Calculated properties

Formula & Space group & Case & Method & Result \\
\hline
Ba3SrNi2Sb2O12 & P-4m2 & - & v2-sregTM & density of states within about 0.4 eV of the Fermi level 0.188 states/eV per atom \\
C20H10N2 & P-1 & at 2 GPa & GW (G0W0@HSE06) & calculated band gap 2.28 eV \\